DFT results

crystal & theory & remark & nearest W neighbor distance in the transition-state geometry of the most favorable hop [angstrom] & saddle-point height over the outermost atom of the clean surface, lowest-energy hopping path [angstrom] & Bader charge in the transition state (TS) of the easiest hop [e] & absolute value of the Hirshfeld-projected spin moment on the adatom, easiest-hop TS [Bohr magnetons] \\
\hline
O monomer on W(100) & r2SCAN+rVV10 & the slab's magnetism may be an artefact & 1.74 & 1.89 & -0.97 & 0.00 \\